Computed values

rhombohedral Bi2Te3 in R-3m, Mn on Bi's site; DD-RSH-CAM (remark: this charge state isn't settled); r$_{min}$(Mn–Te), charge state q = -1 2.94 Å; Mn off-site displacement, q = -1 0.11 Å